Calculated properties

With r2SCAN+rVV10, we obtain for tetragonal AlInAs2(100) [zincblende (110)] on a cubic LaP(100) substrate a work per unit area to separate the interface into two free surfaces of 0.69 J m⁻², a shortest film–substrate distance of 2.40 Å and an interface dipole potential step ΔV of 0.49 eV. Calculations on tetragonal MnGa(001) on a tetragonal CuBSe2(101) substrate with r2SCAN+rVV10 (remark: this method failed a lab check: work of separation) yield a work per unit area to separate the interface into two free surfaces of 2.35 J m⁻². Calculations on Na(110)/BaF2(111) (fluorite type) with r2SCAN+rVV10 (remark: this method failed a lab check: a work of adhesion's change between two substrates) yield a reversible work per unit area to separate the interface into two free surfaces of 0.26 J m⁻², a work of adhesion (limited to the metal's work of cohesion) of 0.26 J m⁻² and a contact angle (CA) of 90 °. With r2SCAN+rVV10, we obtain for α-Ti3SiC2(0001) on a tetragonal AgAlS2(103) substrate (remark: this method failed a lab check: work of separation) a work per unit area to separate the interface into two free surfaces of 2.96 J m⁻². With r2SCAN+rVV10, we obtain for P6222 NbGe2(10-10) on Ibam Ba2ZnSb2(010) (remark: this method failed a lab check: work of separation) a work per unit area to separate the interface into two free surfaces of 1.08 J m⁻². Calculations on Al3Sc(111)/YOF(0001) (rhombohedral oxyfluoride type) with r2SCAN+rVV10 (remark: this method failed a lab check: a work of adhesion's change between two substrates) yield a reversible work per unit area to separate the interface into two free surfaces of 0.47 J m⁻², a work of adhesion (limited to the metal's work of cohesion) of 0.47 J m⁻² and a contact angle (CA) of 133 °. With r2SCAN+rVV10, we obtain for tetragonal TaTe4(100) on a cubic HfN(100) substrate a work per unit area to separate the interface into two free surfaces of 1.34 J m⁻², a shortest film–substrate distance of 2.79 Å and a contact potential difference (CPD) of 2.68 eV. With r2SCAN+rVV10, we obtain for tetragonal BiOCl(001) on a cubic MgTe2(110) substrate a work per unit area to separate the interface into two free surfaces of 0.32 J m⁻², a shortest film–substrate distance of 2.42 Å and an interface dipole potential step ΔV of -0.16 eV. With r2SCAN+rVV10, we obtain for Ag(111)/ReB2(10−10) (rhenium diboride type) a reversible work per unit area to separate the interface into two free surfaces of 2.85 J m⁻², a work of adhesion (limited to the metal's work of cohesion) of 2.48 J m⁻², a contact angle (CA) of 0 ° and an interfacial spacing d of 2.15 Å. Calculations on Pm-3m BaNbO3(110) on P63/mcm Hf5Al3N(10-10) with r2SCAN+rVV10 yield a work per unit area to separate the interface into two free surfaces of 1.93 J m⁻², a shortest film–substrate distance of 1.88 Å and a contact potential difference (CPD) of -1.47 eV. With r2SCAN+rVV10, we obtain for orthorhombic Ir2Si(100) on a tetragonal AlInP2(100) [zincblende (110)] substrate (remark: this method failed a lab check: work of separation) a work per unit area to separate the interface into two free surfaces of 3.28 J m⁻². Calculations on hexagonal La(0001) on a tetragonal Sr4P2O(001) substrate with r2SCAN+rVV10 (remark: this method failed a lab check: work of separation) yield a work per unit area to separate the interface into two free surfaces of 0.97 J m⁻². Calculations on cubic CdS(110) on a monoclinic Pb2O3(10-1) substrate with r2SCAN+rVV10 yield a work per unit area to separate the interface into two free surfaces of 0.88 J m⁻², a shortest film–substrate distance of 1.65 Å and an interface dipole potential step ΔV of -0.09 eV. Calculations on F-43m BAs(110) on Fm-3m PrN(100) with r2SCAN+rVV10 yield a work per unit area to separate the interface into two free surfaces of 0.56 J m⁻², a shortest film–substrate distance of 3.11 Å and an interface dipole potential step ΔV of 1.25 eV. With r2SCAN+rVV10, we obtain for B2 HoHg(100) on a tetragonal FePt(100) substrate a work per unit area to separate the interface into two free surfaces of 5.11 J m⁻², a shortest film–substrate distance of 2.70 Å and a contact potential difference (CPD) of -1.34 eV. Calculations on body-centered cubic Ta(110) on a hexagonal Y5Ge3(0001) substrate with r2SCAN+rVV10 yield a work per unit area to separate the interface into two free surfaces of 2.94 J m⁻², a shortest film–substrate distance of 2.57 Å and a contact potential difference (CPD) of 1.24 eV. With r2SCAN+rVV10, we obtain for rhombohedral Bi2GeTe4(0001) on a cubic ZrO2(111) substrate a work per unit area to separate the interface into two free surfaces of 0.31 J m⁻², a shortest film–substrate distance of 3.25 Å and an interface dipole potential step ΔV of 0.04 eV. Calculations on tetragonal TaTe4(100) on a hexagonal NbN(10-10) substrate with r2SCAN+rVV10 yield a work per unit area to separate the interface into two free surfaces of 0.40 J m⁻², a shortest film–substrate distance of 3.29 Å and a contact potential difference (CPD) of -0.72 eV. Calculations on NaCl-type GdSb(100) on a hexagonal Nb3S4(10-10) substrate with r2SCAN+rVV10 yield a work per unit area to separate the interface into two free surfaces of 1.18 J m⁻², a shortest film–substrate distance of 2.78 Å and a contact potential difference (CPD) of 0.45 eV. With r2SCAN+rVV10, we obtain for tetragonal Ta4N5(001) on a cubic Lu2Ti2O7(100) substrate (remark: this method failed a lab check: work of separation) a work per unit area to separate the interface into two free surfaces of 1.65 J m⁻². Calculations on tetragonal Ni3P(110) on an orthorhombic PdSe2(001) substrate with r2SCAN+rVV10 (remark: this method failed a lab check: work of separation) yield a work per unit area to separate the interface into two free surfaces of 1.19 J m⁻². With r2SCAN+rVV10, we obtain for orthorhombic Ca2Ge(011) on a rhombohedral GeTe(11-20) substrate a work per unit area to separate the interface into two free surfaces of 1.51 J m⁻², a shortest film–substrate distance of 2.30 Å and an interface dipole potential step ΔV of -2.08 eV. Calculations on orthorhombic SrSnO3(010) on a cubic PbS(100) substrate with r2SCAN+rVV10 yield a work per unit area to separate the interface into two free surfaces of 1.78 J m⁻², a shortest film–substrate distance of 2.49 Å and an interface dipole potential step ΔV of -0.08 eV. Calculations on Ga(010) on MoSi2(001) (molybdenum disilicide structure) with r2SCAN+rVV10 yield a reversible work per unit area to separate the interface into two free surfaces of 2.24 J m⁻², a work of adhesion (limited to the metal's work of cohesion) of 2.24 J m⁻² and an interfacial spacing d of 1.96 Å. Calculations on Na(110)/SnO2(101) (rutile type) with r2SCAN+rVV10 (remark: this method failed its lab check) yield a reversible work per unit area to separate the interface into two free surfaces of 2.21 J m⁻², a work of adhesion (limited to the metal's work of cohesion) of 0.53 J m⁻² and a contact angle (CA) of 0 °. With r2SCAN+rVV10, we obtain for monoclinic Co2Al9(001) on a spinel ZnRh2O4(100) substrate (remark: this method failed a lab check: work of separation) a work per unit area to separate the interface into two free surfaces of 5.54 J m⁻². With r2SCAN+rVV10, we obtain for Pt3Sn(111)/B-terminated MoB2(0001) (rhombohedral MoB2 type) a reversible work per unit area to separate the interface into two free surfaces of 2.58 J m⁻², a work of adhesion (limited to the metal's work of cohesion) of 2.58 J m⁻² and an interfacial spacing d of 2.16 Å. Calculations on tetragonal PdSe(100) on a tetragonal LaOF(101) substrate with r2SCAN+rVV10 yield a work per unit area to separate the interface into two free surfaces of 0.76 J m⁻², a shortest film–substrate distance of 2.10 Å and an interface dipole potential step ΔV of 0.80 eV. With r2SCAN+rVV10, we obtain for trigonal SrMg2As2(0001) on a cubic BaS(100) substrate a work per unit area to separate the interface into two free surfaces of 0.59 J m⁻², a shortest film–substrate distance of 2.62 Å and an interface dipole potential step ΔV of 0.98 eV. Calculations on cubic ZrRu(110) on a columbite-type CaNb2O6(100) substrate with r2SCAN+rVV10 (remark: this method failed a lab check: work of separation) yield a work per unit area to separate the interface into two free surfaces of 0.99 J m⁻². Calculations on Pd(111) on LaAlO3(10−14) (rhombohedral perovskite structure) with r2SCAN+rVV10 (remark: this method failed a lab check: a work of adhesion's change between two substrates) yield a reversible work per unit area to separate the interface into two free surfaces of 1.36 J m⁻², a work of adhesion (limited to the metal's work of cohesion) of 1.36 J m⁻² and a contact angle (CA) of 106 °. With r2SCAN+rVV10, we obtain for cubic LiZn(111) on an orthorhombic AlTaO4(010) substrate (remark: this method failed a lab check: work of separation) a work per unit area to separate the interface into two free surfaces of 1.10 J m⁻².